[r2SCAN+SOC] La2PtAl3 in R-3m, neutral Va_La center, 24-atom cell, from the pure elements: formation energy = 2.41 eV
[PET-OMat-S (machine-learned potential)] LiTaIrAl in F-43m, neutral Va_Ir center, 32-atom cell, from the pure elements: formation energy = 5.93 eV
[PBEsol] K6CdTe4 in P63mc, neutral Va_Cd center, 44-atom cell, from the pure elements: formation energy = 3.22 eV
[HSE06] Ti2SnPtS8 in P3m1, neutral Pt-on-Ti antisite (site 1 of 2), 36-atom cell, from the pure elements (remark: doubtful: it includes the strain energy of another functional's geometry): formation energy = 3.52 eV
[r2SCAN] ScIn2CrS6 in R3, neutral Li_i center, 40-atom cell, from the pure elements: formation energy = -1.23 eV
[HSE06] PtPdTe3Se, neutral Va_Te center (site 1 of 3) in a sheet, 24-atom cell, from the pure elements (remark: doubtful: it includes the strain energy of another functional's geometry): formation energy = 1.22 eV
[r2SCAN+rVV10] Rh4NiSi2 in R-3m, neutral Va_Rh center (5-fold site), 28-atom cell, from the pure elements: formation energy = 0.55 eV
[r2SCAN] Zr3Ge2SiN8 in Imm2, neutral Va_Ge center, 28-atom cell, from the pure elements (remark: doubtful: the cell, or its vacuum, may be too small for this result): formation energy = 3.02 eV
[MACE-MPA-0 (machine-learned potential)] Sr14CaMg in P4/mmm, neutral Sr vacancy (site 5 of 5), 32-atom cell, from the pure elements: formation energy = 0.88 eV
[PBEsol] La2ScAlO6 in R3, neutral O_i center, 30-atom cell, from the pure elements: formation energy = 0.29 eV
[PBEsol] K8Na3Tl13 in R-3m, neutral K_i center, 24-atom cell, from the pure elements: formation energy = 0.80 eV
[PET-OMat-S (machine-learned potential)] Pb6SnSSe6 in Cm, neutral Va_Pb center (site 3 of 6), 42-atom cell, from the pure elements: formation energy = 1.32 eV
[r2SCAN] YbZn11 in I41/amd, neutral Yb_Zn center (site 2 of 3), 24-atom cell, Yb-rich (remark: doubtful): formation energy = 1.68 eV
[PET-OMAD-S (machine-learned potential)] Pd2ZnIn in P4/mmm, neutral Va_In center, 32-atom cell, from the pure elements: formation energy = 1.13 eV
[r2SCAN] Mg4Pt5Cu in P4/mmm, neutral Mg vacancy (site 1 of 2), 40-atom cell, from the pure elements: formation energy = 2.80 eV
[BLYP] Sc2TiZnN in P4/mmm, neutral Va_Sc center, 30-atom cell, from the pure elements (remark: doubtful: it includes the strain energy of another functional's geometry): formation energy = 2.53 eV
[MS0] ordered Hf0.5Zr0.5S1.5Te0.5 in P-3m1, neutral S_Hf center, 36-atom cell, from the pure elements (remark: doubtful: it includes the strain energy of another functional's geometry): formation energy = 6.92 eV
[HSE06] TaNi6Cu5 in P2/m, neutral Va_Cu center (next to 3 Cu, 8 Ni and 1 Ta), 24-atom cell, from the pure elements (remark: doubtful: it includes the strain energy of another functional's geometry): formation energy = 1.65 eV
[r2SCAN] KLiZnTe2 in I-4m2, neutral K vacancy, 25-atom cell, from the pure elements: formation energy = 3.10 eV
[r2SCAN+SOC] ordered Zr0.5Ti0.5AsTe in Imm2, neutral Va_Ti center, 30-atom cell, from the pure elements (remark: doubtful: it includes the strain energy of another functional's geometry): formation energy = 4.38 eV
[MACE-MPA-0 (machine-learned potential)] ordered MoS0.5Se1.25Te0.25 in P3m1, neutral Mo_Se center (site 3 of 5), 36-atom cell, from the pure elements (remark: doubtful: it includes the strain energy of another functional's geometry): formation energy = 3.89 eV
[HSE06] Ta4Nb2TiC7 in Cm, neutral Ta-on-Nb antisite (site 2 of 2), 42-atom cell, from the pure elements (remark: doubtful: it includes the strain energy of another functional's geometry): formation energy = -0.15 eV
[PET-OMat-S (machine-learned potential)] AgZn5 in P-62m, neutral Zn_Ag center, 36-atom cell, Zn-rich: formation energy = -0.03 eV
[r2SCAN+D3(BJ)] Ba4P2S in I41/amd, neutral Va_Ba center, 28-atom cell, from the pure elements: formation energy = 4.78 eV